| Crystal | Space group | Method | Result |
|---|---|---|---|
| Al2Co3Ir2Ti | #115 | r²SCAN | mean Bader basin volume (Ti) 8.6 Å³; mean Bader basin volume (Co) 12.3 Å³; mean Bader basin volume (Ir) 23.9 Å³; mean Bader basin volume (Al) 5.1 Å³ |
| Cs2CdFe(CN)6 | Fm-3m | r²SCAN | bulk over shear modulus 4.80; longitudinal sound speed 4.66 km/s; transverse sound speed 1.88 km/s; mean sound speed 2.13 km/s; Debye temperature 237 K; minimum lattice thermal conductivity 0.65 W/(m K) |
| Ba3Bi7Pt2 | #10 | r²SCAN+rVV10 | nearest neighbours (Pt–Bi) 2.73 Å; nearest neighbours (Bi–Bi) 3.06 Å; nearest neighbours (Ba–Bi) 3.57 Å; nearest neighbours (Ba–Pt) 3.66 Å |
| F6FrHgRb2 | #14 | r²SCAN | volume 22.2 Å³ per atom |